{"formula": "Y3Sc3AsS5", "sg": "Cm", "xc": "DFT-LDA", "remark": "doubtful: it includes the strain energy of another functional's geometry", "enthalpy of mixing ΔH_mix from the C2/m end members Sc6AsS5 and Y6AsS5 [meV atom⁻¹]": 23.05}